{"compound": "RbCoCrF6", "space_group": "P312", "method": "GGA-PBEsol", "remark": "without LO-TO splitting", "highest phonon wavenumber at q = 0 (without LO–TO splitting) [cm^-1]": 522}
{"compound": "K2AgAuS2", "space_group": "C2/m", "method": "GGA-PBEsol", "remark": "without LO-TO splitting", "highest phonon wavenumber at q = 0 (without LO–TO splitting) [cm^-1]": 336}
{"compound": "Sc3BiSe2", "space_group": "Immm", "method": "PET-OMAD-S (machine-learned potential)", "remark": "without LO-TO splitting", "highest phonon wavenumber at q = 0 (without LO–TO splitting) [cm^-1]": 270}
{"compound": "LaCu3Al2", "space_group": "P6/mmm", "method": "vdW-DF-cx", "remark": "without LO-TO splitting", "highest phonon wavenumber at q = 0 (without LO–TO splitting) [cm^-1]": 340}
{"compound": "Ta3VO8", "space_group": "I-42m", "method": "SevenNet-l3i5 (machine-learned potential)", "remark": "without LO-TO splitting", "highest phonon wavenumber at q = 0 (without LO–TO splitting) [cm^-1]": 679}
{"compound": "ZnIrF6", "space_group": "R-3", "method": "SevenNet-0 (machine-learned potential)", "remark": "without LO-TO splitting", "highest phonon wavenumber at q = 0 (without LO–TO splitting) [cm^-1]": 581}
{"compound": "Co5Pd", "space_group": "P-3m1", "method": "MACE-MPA-0 (machine-learned potential)", "remark": "without LO-TO splitting", "highest phonon wavenumber at q = 0 (without LO–TO splitting) [cm^-1]": 233}
{"compound": "CSe2", "space_group": "P42/mnm", "system": "at 1 GPa", "method": "HSE06+D3", "remark": "without LO-TO splitting", "highest phonon wavenumber at q = 0 (without LO–TO splitting) [cm^-1]": 1311}